Computed values

Compound; Space group; Case; Method; Remark; Result
monoclinic HfO2; P21/c; vacancy of O, on the O site with 4 Hf neighbours at a mean 2.20 Å, net spin 1 μB at charge +1 and 0 μB at charge 0, in a metastable form at charge +1; DFT (r2SCAN); "the host also self-traps holes; such energies were too low in their lab check"; "vertical emission energy if radiative (hole capture at charge 0) 2.00 eV; vertical photoionization energy (hole release from charge +1) 3.88 eV"
amorphous SiO2 with 4.1 OH per nm²; -; "C atom (in a molecule with no bond to the surface; bonded to 2 H and 2 C; 0.4 Å below the adsorbate-free surface's top heavy atom) of intact adsorbed BuSH, coverage 0.69 per nm²"; HSE06 ΔSCF on r²SCAN+rVV10 geometries; "not checked against measurements; one small patch, and a learned potential made the glass; the surface is metastable, as it has a lower form"; core-level C 1s binding-energy shift (relative to C bonded to 2 H and 2 C in gaseous BuSH, 1.52 and 1.53 Å from its heavy neighbours) -0.30 eV
Au(001)/P4mm-BaTiO3(001)/Au(001) junction in short circuit; -; 17 cation planes thick, ending in BaO, fcc Au strained to fit the film, abrupt single-domain model, at the interface that the polarization points toward; r²SCAN+rVV10; not checked against measurements; "distance from the film's outermost cations to the electrode's first plane 3.22 Å; buckling of the electrode's first plane 0.16 Å; Bader charge of the nearer half of the electrode -1.39 e/nm²; mean Bader charge of the film's outermost O -1.25 e; greatest height of the film's O beyond its outermost cations -0.12 Å"
a-Al2O3 slab with 7.2 surface OH per nm²; -; Si3H8 adsorbed, in-plane cell area 1.11 nm²; HSE06-D3(BJ)//r²SCAN+rVV10; "not checked against measurements; includes a surface proton's move; one patch of a glass that a learned potential made; the slab has a lower form"; molecular adsorption energy (negative if bound) -1.01 eV
Ti(CH3)2Cp2 adsorbed on Si-terminated C54-TiSi2(111) precovered with 8.8 Si per nm²; -; slab cell with a surface area of 1.82 nm²; r²SCAN+rVV10//rev-vdW-DF2; "the same calculation in rev-vdW-DF2 missed its lab check on clean surfaces; a pose with a barely broken bond is lower; an adsorbed state may be short-lived; the search may have missed a lower arrangement of the layer"; "adsorption energy (negative if bound) -0.69 eV; change in adsorption energy from the clean surface (positive if weaker) 0.02 eV"
an isolated pair of neutral Ge and Tl atoms; -; lowest electronic state found, spin-unrestricted; scalar-relativistic r²SCAN; -; expectation value of S² (2.4 Å apart) 3.76
hydroxylated rutile SnO2(110), with 4.7 terminal OH and 4.7 bridging OH per nm², after replacing 9.3 OH per nm² by Cl; -; removal of one surface atom as SnCl4(g), 1.29 nm² slab cell; HSE06//r²SCAN+rVV10; "not checked against measurements; an upper bound; sensitive to the slab's thickness"; removal energy (at the easiest site found, with any ligands taken from the surface) 3.28 eV
an isolated pair of neutral Zn and Sr atoms; -; lowest electronic state found, head-on collision, by centre-of-mass energy; scalar-relativistic MP2; not checked against measurements; "distance of closest approach (at 1 eV) 2.641 Å; distance of closest approach (at 3 eV) 2.224 Å; distance of closest approach (at 100 eV) 1.057 Å; distance of closest approach (at 300 eV) 0.817 Å; distance of closest approach (at 1000 eV) 0.606 Å; distance of closest approach (at 3000 eV) 0.4216 Å"
gaseous TaCl(OMe)⁻; -; triplet, anion of: chloro(methoxo)tantalum; PBE0-D3(BJ)//ωB97X-D3(BJ); "the singlet is spin-contaminated, so the true gap is probably about twice this; a ground state's spin is unsure"; electronic energy of the singlet relative to the triplet 0.22 eV
a-InGaO (In:Ga = 3:1); -; "Ga atom (bonded to 4 O; 3.98 Å from the defect) at interstitial H (charge -1; as a hydroxyl; nearest metals In at 2.5 Å, In at 2.7 Å, In at 2.7 Å, In at 2.7 Å and In at 2.8 Å)"; DFT (r2SCAN); "such values missed their lab check; a learned potential made the glass; it may ionize in a larger cell; metals trap two of the electrons, and in HSE06 such forms are almost never as stable as charge +1"; "quadrupole coupling C_Q of ⁷¹Ga -18.2 MHz; field-gradient asymmetry η 0.38"
oxygen vacancy (V_O) in amorphous gallium zinc oxide with Ga:Zn = 1:2; -; -; HSE06 (relaxed in HSE06) + transition-state theory with r²SCAN prefactors; "a learned potential made the glass; not checked against measurements"; standard deviation over samples of the activation energy of the defect's diffusivity (charge +2, 100 to 400 °C) 0.31 eV
homogeneous gas reaction SiH2I2 + CH3 → SiHI2 + CH4 (abstraction route); -; -; ωB97M-V//ωB97X-D3(BJ); this method missed its lab check on activation energies; activation enthalpy at 298 K (from separated reactants, doublet path) 18.2 kJ/mol
In2O3 in the amorphous state; -; "In atom (bonded to 6 O; 3.92 Å from the defect) at an O vacancy holding one H (charge +1; as H on metal; the missing O was bonded to 4 In; nearest metals In at 1.9 Å, In at 2.2 Å, In at 2.3 Å, In at 2.5 Å and In at 3.7 Å)"; HSE06 on r²SCAN geometries; "such values missed their lab check, which had only other elements; a learned potential made the glass"; quadrupole coupling C_Q of ¹¹⁵In -143 MHz
aluminum arsenide; -; Fe_{Al}, defect charge -1, spin moment 4 μ_B, concentration 1·10²⁰ cm⁻³, neglecting scattering by free electrons and holes; r²SCAN + T-matrix and Boltzmann transport; "this method missed its lab check on dopants that give free carriers; the defect's scattering is probably a little low; leaves out scattering by the defect's spin or reorientation"; "lattice thermal conductivity at 200 K 67.3 W/(m K); lattice thermal conductivity at 400 K 37.3 W/(m K); lattice thermal conductivity at 600 K 26.0 W/(m K)"
manganese-doped tetragonal Hf0.5Zr0.5O2 (space group P42/nmc) with Mn on 3.12% of its cation sites and compensating vacancies on 1.56% of its O sites; -; relaxed lattice parameters and positions (zero stress), one Zr16Hf15MnO63 SQS, no configurational averaging; hybrid DFT (HSE06); not checked against measurements; "shortest edge of the pseudocubic cell 5.072 Å; middle edge of the pseudocubic cell 5.073 Å; longest edge of the pseudocubic cell 5.186 Å"
MoO(OH)I2* fragmentation step giving MoOI2* + OH* on an Mo(321) slab; -; -; harmonic transition-state theory on RPBE//rev-vdW-DF2; "a bond is so stretched that an adsorbate may be little more than its pieces; the barrier may be far too high, as the path may not begin at the reactant's lowest pose"; "log10 of the forward rate constant in s⁻¹ (200 °C) 10.0; log10 of the forward rate constant in s⁻¹ (300 °C) 10.5; log10 of the forward rate constant in s⁻¹ (400 °C) 10.9; log10 of the backward rate constant in s⁻¹ (300 °C, per site at unit coverages) 3.7"